First-principles data

We ran BEEF-vdW on Zr2Ge [No. 140] and found that its volume per atom is 20.2 Å³/atom.